First-principles data

Task: estimate the DFT-LDA result for a two-dimensional structure of Ge$_2$PBr (-2.4% equibiaxial in-plane strain).
Answer: conduction band minimum below the vacuum level 4.70 eV

Q: What does DFT (PBE) give for a two-dimensional structure of germanium selenide (-0.8% equibiaxial in-plane strain)?
A: The conduction band minimum below the vacuum level is 3.54 eV.

Task: estimate the DFT (PBEsol) result for a sheet of SnPtSe4 (+0.75% biaxial strain in its plane).
Answer: conduction band minimum below the vacuum level 4.67 eV

Q: What does HSE06@PBE give for a two-dimensional structure of SnBiSbTe$_4$?
A: The conduction band minimum below the vacuum level is 4.20 eV.

Q: What does HSE06@PBE give for a two-dimensional structure of tungsten dioxide?
A: The conduction band minimum below the vacuum level is 4.46 eV.

Task: estimate the DFT-LDA result for a two-dimensional structure of bismuth(III) sulfide.
Answer: conduction band minimum below the vacuum level 5.53 eV

Task: estimate the BLYP result for a two-dimensional structure of hafnium diselenide (-1% equibiaxial in-plane strain).
Answer: conduction band minimum below the vacuum level 5.15 eV

Task: estimate the HSEsol result for a sheet of PtS2.
Answer: conduction band minimum below the vacuum level 4.40 eV

Task: estimate the DFT-LDA result for a sheet of SnBi2Se2Te2 (remark: doubtful).
Answer: conduction band minimum below the vacuum level 4.85 eV

Task: estimate the DFT (PBE) result for a two-dimensional structure of Hf$_3$Se$_5$Te (-1.2% equibiaxial in-plane strain).
Answer: conduction band minimum below the vacuum level 4.91 eV

Q: What does r2SCAN meta-GGA give for a two-dimensional structure of TiSnS$_4$?
A: The conduction band minimum below the vacuum level is 6.42 eV.

Task: estimate the DFT-LDA result for a two-dimensional structure of BiSbSe$_2$Te.
Answer: conduction band minimum below the vacuum level 4.83 eV